Computed values

DFT-r2SCAN predicts that RbKBr2 in R-3m, no. 166 has a lattice constant a of 4.780 Å, a lattice constant c of 23.49 Å, a density of 3.047 g/cm³ and a mean distance to the nearest neighbour of 3.356 Å.

DFT-HSE06 predicts that PbRuTeO6 in P312, no. 149 (biaxially strained by +1% in the (0001) plane) has a lattice constant a of 5.286 Å, a lattice constant c of 5.360 Å, a density of 6.809 g/cm³, a mean distance to the nearest neighbour of 2.017 Å, a shortest distance from Te to its first shell of neighbours of 1.940 Å and a longest distance from Te to its first shell of neighbours of 1.940 Å.

DFT-r2SCAN predicts that B2 CoFe (biaxially strained by -2% in the (111) plane) has a lattice constant a of 2.811 Å, a density of 8.591 g/cm³, a mean distance to the nearest neighbour of 2.417 Å, a shortest distance from Fe to its first shell of neighbours of 2.417 Å, a longest distance from Fe to its first shell of neighbours of 2.484 Å and a strain normal to the (111) plane of 1.074 %. Experiment gives unstrained CoFe (wairauite, Pm-3m) a density of 8.2 g/cm³. Experiment gives unstrained CoFe (CsCl type (B2), Pm-3m) a = 2.855 Å.

DFT-r2SCAN predicts that SrCaGe2Se4 in P2/m, no. 10 has a lattice constant a of 7.223 Å, a lattice constant b of 4.167 Å, a lattice constant c of 7.242 Å, a density of 4.755 g/cm³, a mean distance to the nearest neighbour of 2.902 Å and a β of the conventional cell of 109.4 °.

DFT-r2SCAN gives In3Ga3Al2Sb8 in R3m, no. 160 a lattice constant a of 4.457 Å, a lattice constant c of 87.44 Å, a density of 5.237 g/cm³ and a mean distance to the nearest neighbour of 2.698 Å.

DFT-r2SCAN predicts that BaCaZnTe3 in Cmcm, no. 63 has a lattice constant a of 4.523 Å, a lattice constant b of 15.07 Å, a lattice constant c of 11.86 Å, a density of 5.139 g/cm³, a mean distance to the nearest neighbour of 2.895 Å and a mean distance from Ba to its 6 nearest neighbours of 3.538 Å.

DFT-r2SCAN gives In2Al5As4Sb3 in R3m, no. 160 a lattice constant a of 4.245 Å, a lattice constant c of 73.04 Å, a density of 4.500 g/cm³ and a mean distance to the nearest neighbour of 2.542 Å.

DFT-r2SCAN predicts that BaPbWO6 in P312, no. 149 (under 6 GPa) has a lattice constant a of 5.496 Å, a lattice constant c of 5.256 Å, a density of 7.542 g/cm³, a mean distance to the nearest neighbour of 2.024 Å, a shortest distance from O to its first shell of neighbours of 1.919 Å and a longest distance from O to its first shell of neighbours of 2.144 Å.

DFT-r2SCAN predicts that Fe2PtPd in P4/mmm (+0.8% biaxial strain in the (001) plane) has a lattice constant a of 3.887 Å, a lattice constant c of 3.680 Å, a density of 12.34 g/cm³, a mean distance to the nearest neighbour of 2.677 Å, a shortest distance from Fe to its first shell of neighbours of 2.677 Å and a longest distance from Fe to its first shell of neighbours of 2.749 Å.

DFT-HSE06 predicts that ZnO in P3m1, no. 156 has a lattice constant a of 3.238 Å, a lattice constant c of 13.14 Å, a density of 5.661 g/cm³, a mean distance to the nearest neighbour of 1.978 Å, a shortest distance from Zn to its first shell of neighbours of 1.977 Å and a longest distance from Zn to its first shell of neighbours of 1.984 Å. Experiment gives ZnO (P63mc) a density of 5.6 g/cm³ (pigment).

DFT-r2SCAN gives Hf2ZrRh in P4/mmm, no. 123 (+1.6% uniaxial deformation along [110]) a lattice constant a of 3.294 Å, a lattice constant c of 7.319 Å, a density of 11.53 g/cm³, a mean distance to the nearest neighbour of 2.873 Å, a shortest distance from Zr to its first shell of neighbours of 3.095 Å and a longest distance from Zr to its first shell of neighbours of 3.659 Å.

DFT-r2SCAN predicts that Al2WO6 in P-31m, no. 162 (biaxially strained by -1.2% in the (0001) plane) has a lattice constant a of 4.698 Å, a lattice constant c of 4.313 Å, a density of 6.723 g/cm³, a mean distance to the nearest neighbour of 1.885 Å, a shortest distance from Al to its first shell of neighbours of 1.881 Å and a longest distance from Al to its first shell of neighbours of 1.881 Å.